Calculated properties

We ran r2SCAN+rVV10 on orthorhombic NdLaSe3 in Pnma, No. 62 (remark: 4f levels left out) and found that its calculated band gap is 0.88 eV.

When Ba3Zr2O7 in I4/mmm is calculated with DD-RSH-CAM with spin-orbit coupling, the calculated band gap is 5.94 eV.

We ran HSE06 on Sb8Te9 in R-3m and found that its calculated band gap is 0.00 eV.

We ran DD-r2SCANH with spin-orbit coupling on triclinic Sn3In4O12 in P-1, No. 2 and found that its calculated band gap is 3.68 eV. In the lab, Sn3In4O12 (R-3) shows an optical gap of 3.5 eV (rough estimate from transmission spectrum, degenerate n-type sputtered film, optical transmission).

We ran r2SCAN+rVV10 on monoclinic Cd3O2S in Cc, No. 9 and found that its calculated band gap is 0.38 eV.

When monoclinic RhZnNa2O4 in P2/m, No. 10 is calculated with HSE06, the calculated band gap is 0.62 eV.

We ran r²SCAN on Tm3HfN4 in Cmmm (remark: 4f levels left out) and found that its calculated band gap is 0.00 eV.

We ran r2SCAN+D4 on monoclinic Po2TeSe6 in C2/m, No. 12 (remark: without spin-orbit coupling) and found that its calculated band gap is 0.41 eV.

When cubic thallium magnesium trifluoride in Pm-3m, No. 221 is calculated with HSE06, the calculated band gap is 5.24 eV.

We ran HSE06 on monoclinic V8In7NiO32 in C2/m, No. 12 and found that its calculated band gap is 2.15 eV.

When HoClF2 in Pnma is calculated with HSE06 (remark: 4f levels left out), the calculated band gap is 6.84 eV.

When orthorhombic CdSrGeS4 in Ama2, No. 40 is calculated with HSE06, the calculated band gap is 3.35 eV. In the lab, it shows a band gap of 2.6 eV (orthorhombic).

When monoclinic Bi2Gd3O8 in Cm, No. 8 is calculated with r²SCAN, the calculated band gap is 0.09 eV.

When triclinic WPb15S48 in P1, No. 1 is calculated with HSE06, the calculated band gap is 1.06 eV.

We ran HSE06 on orthorhombic Ga2GeS in Pna21, No. 33 and found that its calculated band gap is 1.64 eV.

When orthorhombic calcium scandium oxide in Pnma, No. 62 is calculated with r2SCAN+rVV10, the calculated band gap is 4.01 eV.